Computed values

Within HSE06 hybrid DFT, the (11-20) face of ordered LaTe0.75S0.25 (R-3m, #166) (8.7 Å thick) is found to have a work function Φ of 2.61 eV.
Within DFT (PBEsol), a (100) film of Pd8CuIn2 (~13 Å thick, indexed on the ordered crystal's axes, outermost In replaced by Sn) is found to have a work function Φ of 4.58 eV.
Rh at the Pt position (site 3 of 3) in a sheet of VPt3S2Se6 (x_Rh = 16.7%) was studied in DFT (PBEsol), where its work function Φ equals 5.18 eV.
Within HSE06 hybrid DFT, the (010) surface of Ca3Pd2Sn3 (C2/m) (4.6 Å film) is found to have a work function Φ of 3.40 eV.
Within r2SCAN meta-GGA, the (110) face of Ti3Ir (Fm-3m, #225) (8.8 Å thick) is found to have a work function Φ of 4.30 eV.
The (010) surface of CaRhZn (Pnma) (6.6 Å film) was studied in HSE06 hybrid DFT, where its work function Φ equals 3.30 eV.
The (100) surface of Ca3Ag2Zn (Cmmm) (10.2 Å film) was studied in DFT (PBEsol), where its work function Φ equals 2.84 eV.
Within HSE06 hybrid DFT, the (10-10) face of Y2ScGa6 (P6/mmm, #191) (12.7 Å thick) is found to have a work function Φ of 4.16 eV.